Task: estimate the PBEsol result for Cu4ZrS4 [I-42m] (+1.6% biaxial strain in the (110) plane, other dimensions held).
Answer: ε_s 10

Task: estimate the PBEsol result for CaMg2CdO4 [Cmmm] (-1.5% biaxial strain parallel to (001)).
Answer: ε_s 26

Task: estimate the PBEsol result for K3RbGe2As4 [Cm] (uniaxial [100] strain of +1%) (remark: doubtful).
Answer: ε_s 12

Q: What does r²SCAN give for SrBi2O6 [P-31m] (under 3 GPa)?
A: The ε_s is 11.

Q: What does r²SCAN give for calcium bromide [Fm-3m]?
A: The ε_s is 11.

Q: What does LDA give for KHCl2 [R-3m] (in the unit cell of TlHCl2)?
A: The ε_s is 7.

Q: What does PBEsol give for Ca3SbBr3 [Pm-3m]?
A: The ε_s is 12.

Task: estimate the r²SCAN result for YGa4AlN6 [P3m1].
Answer: ε_s 11

Task: estimate the LDA result for Ca3PBr3 [Pm-3m] (uniaxial [001] strain of -0.5%) (remark: doubtful).
Answer: ε_s 11

Task: estimate the PBEsol result for orthorhombic lanthanum yttrium oxide (-1.2% biaxial strain parallel to (001)).
Answer: ε_s 50
Experimentally, LaYO3 (Pnma) has a static permittivity of 29 (film, La2O3 and Y2O3 combined 1:1).

Task: estimate the r²SCAN result for Sr2CaS3 [P-3m1].
Answer: ε_s 11

Q: What does PBEsol give for HfTiN2O [I4mm] (+0.8% biaxial strain in the (110) plane) (remark: doubtful)?
A: The ε_s is 26.